## Ge2SiC (P-4m2)
GGA-PBEsol results
D(E) averaged from about 0.2 eV below to about 0.2 eV above E_F: 0.067 states/eV per atom

## RuMoNb (No. 129)
r2SCAN+SOC results
D(E) averaged from about 0.2 eV below to about 0.2 eV above E_F: 0.678 states/eV per atom

## SrIr2O6 (P-31m), +1.8% shear strain between [11-20] and [1-100]
r²SCAN results
D(E) averaged from about 0.2 eV below to about 0.2 eV above E_F: 0.511 states/eV per atom
spin polarization near E_F: 51.79 %
maximum local spin moment: 0.490 Bohr magnetons

## SrMgZn2Si2 (P-3m1)
r²SCAN results
D(E) averaged from about 0.2 eV below to about 0.2 eV above E_F: 0.117 states/eV per atom
isotropically averaged Drude plasma energy: 1.919 eV
Drude ħω_p (ab-plane component): 2.054 eV
intraband plasma frequency ω_p (E ∥ c): 1.614 eV
orientationally averaged ρλ figure of merit: 76.86 10⁻¹⁶ Ω m²
ρλ figure of merit for basal-plane transport: 66.79 10⁻¹⁶ Ω m²

## Hf2VSe4Te2 (P3m1)
rVV10+SOC results
D(E) averaged from about 0.2 eV below to about 0.2 eV above E_F: 0.433 states/eV per atom
maximum local spin moment: 1.399 Bohr magnetons
magnitude of the largest atomic orbital magnetic moment: 0.034 Bohr magnetons

## ZrTi5O3 (P31m)
GGA-PBEsol results
D(E) averaged from about 0.2 eV below to about 0.2 eV above E_F: 0.362 states/eV per atom

## LaCa₂P₂ (No. 166)
HSE12 results
D(E) averaged from about 0.2 eV below to about 0.2 eV above E_F: 0.190 states/eV per atom

## Rh₃Mo₂Mg (No. 123)
r2SCAN+SOC results
D(E) averaged from about 0.2 eV below to about 0.2 eV above E_F: 0.628 states/eV per atom

## Cu₃Au₂ (No. 139), under 3 GPa pressure
LDA results
D(E) averaged from about 0.2 eV below to about 0.2 eV above E_F: 0.290 states/eV per atom

## Ru₃W (No. 194)
WC results
D(E) averaged from about 0.2 eV below to about 0.2 eV above E_F: 1.049 states/eV per atom

## Au3Si (P63/mmc)
r2SCAN+SOC results
D(E) averaged from about 0.2 eV below to about 0.2 eV above E_F: 0.268 states/eV per atom

## Hf2PdAg3 (P4mm)
HSE results
D(E) averaged from about 0.2 eV below to about 0.2 eV above E_F: 0.365 states/eV per atom

## CuAu₃ (No. 221), under +2.4% shear between [110] and [001]
HSE results
remark: doubtful: the k-mesh, or the interpolation on it, may be too coarse
D(E) averaged from about 0.2 eV below to about 0.2 eV above E_F: 0.270 states/eV per atom
average electron speed at the Fermi level: 10.01 10⁵ m/s

## AlP₃ (No. 166)
LDA results
D(E) averaged from about 0.2 eV below to about 0.2 eV above E_F: 0.098 states/eV per atom

## W2IrRu (Cmmm)
LDA results
D(E) averaged from about 0.2 eV below to about 0.2 eV above E_F: 0.770 states/eV per atom

## NiSbSe (Pmn21)
rev-vdW-DF2 results
D(E) averaged from about 0.2 eV below to about 0.2 eV above E_F: 0.581 states/eV per atom

## YRu2P2 (I4/mmm)
BLYP+U results
D(E) averaged from about 0.2 eV below to about 0.2 eV above E_F: 0.414 states/eV per atom

## GaYLa₂ (No. 123)
HSE12+SOC results
remark: doubtful
D(E) averaged from about 0.2 eV below to about 0.2 eV above E_F: 0.663 states/eV per atom

## SnPt₃Sr₂ (No. 166)
r2SCAN+D3(BJ)-ATM+SOC results
D(E) averaged from about 0.2 eV below to about 0.2 eV above E_F: 0.490 states/eV per atom

## MoTi₂C (No. 12)
MS-B86bl results
D(E) averaged from about 0.2 eV below to about 0.2 eV above E_F: 0.738 states/eV per atom
average electron speed at the Fermi level: 3.099 10⁵ m/s

## FeNb₂ (No. 164)
HSE12s results
remark: doubtful: a missing or small moment may come from starting with too little spin, or none
D(E) averaged from about 0.2 eV below to about 0.2 eV above E_F: 0.391 states/eV per atom

## YScCu2 (Fm-3m)
HSE results
D(E) averaged from about 0.2 eV below to about 0.2 eV above E_F: 0.487 states/eV per atom
average electron speed at the Fermi level: 5.858 10⁵ m/s
Hill shear modulus: 29.65 GPa
aggregate Young's modulus Y (VRH): 78.70 GPa
c11: 122.2 GPa
c12: 52.70 GPa

## CoLaGe₃ (No. 107)
optB88-vdW results
D(E) averaged from about 0.2 eV below to about 0.2 eV above E_F: 0.388 states/eV per atom

## Ti₄GeSiC₂ (No. 187)
HISS results
D(E) averaged from about 0.2 eV below to about 0.2 eV above E_F: 0.278 states/eV per atom